HfNiCuAl (P-3m1) / RPA@r2SCAN / ΔEf: -0.47 eV/atom